r2SCAN+U predicts that MnGaRuO6 (P42nm) has an elastic constant C11 of 276 GPa, an elastic constant C12 of 222 GPa, an elastic constant C13 of 159 GPa, an elastic constant C33 of 477 GPa, an elastic constant C44 of 126 GPa and an elastic constant C66 of 211 GPa.

r2SCAN+rVV10 predicts that (C8H12N2)(C2H2O4) (P-1) has an energy offset between the first and second valence bands of 0.18 eV.

r2SCAN+rVV10 predicts that NaLi2NpBr6 (R3) has a net magnetization of 0.00 μ_B/atom.

r2SCAN gives La3IrSn (Pnma) an E_form of -0.86 eV per atom.

HSE06 predicts that Li2ZrSe3 (C2/m) has a theoretical lowest direct bandgap of 1.81 eV, a theoretical band gap with SOC of 1.58 eV and a theoretical min. direct gap (incl. SOC) of 1.80 eV.

r2SCAN+rVV10 shifted to the HSE06 gap gives CeErSe3 (Cmcm) an a-axis refractive index at 589 nm of 2.75, a refractive index along the b axis at 589 nm of 2.72 and a refractive index for 589 nm light polarised parallel to the c-axis of 2.73.

HSE06 predicts that Ag2PdGaF6 (P-1) has a largest sphere-integrated Pd moment magnitude of 0.81 μB.

r2SCAN+rVV10 gives BiAs3Se6 (P21/m) a K0 of 29 GPa.